rev-vdW-DF2 gives the reaction SiH2I2* → SiHI2* + H* on Si-terminated Mo3Si(110) precovered with 3.7 PF3 per nm² (1.35 nm² cell) (remark: this method missed its lab check on clean surfaces' barriers; the layer rearranges into a higher form than its reference, and a lower one may exist; an adsorbed state may be short-lived; the saddle is mainly another motion than the bond's breaking) a reverse activation barrier from the separately adsorbed products of 0.34 eV. RPBE//rev-vdW-DF2 gives the formation of NH2* and H* from NH3* on the Ir(111) slab with Cp preadsorbed at a surface density of 1.9 nm⁻² (surface cell area 1.61 nm²) (remark: the layer rearranges into a lower form than its reference; the layer has a lower arrangement that the search missed) a reverse activation barrier from the separately adsorbed products of 0.85 eV.